Task: estimate the OFR2 result for Hf2ZrFe6Al3 in Immm (remark: doubtful: it includes the strain energy of another functional's geometry).
Answer: energy of mixing ΔE_mix (reference states: HfFe2Al and ZrFe2Al, both in space group Fm-3m) -0.084 meV per atom